Crystal  Case  Theory  Remark  Zn 2p3/2 core-level binding energy (CLBE, from the surface's pre-adsorption vacuum level, aligned to one measured peak) [eV]
hydroxylated wurtzite ZnO(0001) (5.6 bridging OH/nm²)  surface Zn atom (bonded to 4 O, and to O of the adsorbate; 1.1 Å below the adsorbate-free surface's top heavy atom) beside the adsorbed product of the step OH* + H2O2 → OOH* + H2O, coverage 0.92 × 10¹⁴ cm⁻²  HSE06 ΔSCF on r²SCAN+rVV10 geometries  the slab has an unscreened polarization field; the slab's own field lowers the top's lines by roughly 0.2 eV against the substrate's; its calibration, in a metal, may not carry over; the product may have lower forms  1024.42